HSE gives a complex of a Ca-for-Al substitution and a F-for-O substitution in α-Al2O3 (charge +1, spin 1/2, about C1 symmetry, nucleus: Ca with 5 O at 2.07 to 2.30 Å and 1 F at 2.10 Å, part of the defect, 4.06 Å from the atom with the most spin) (remark: the isotropic part lacks core polarization) a smallest-magnitude principal value of the ⁴³Ca hyperfine tensor of -8.28 MHz, a ⁴³Ca hyperfine tensor eigenvalue of intermediate absolute value of -8.29 MHz and a largest principal ⁴³Ca hyperfine interaction constant by absolute value of -18.9 MHz.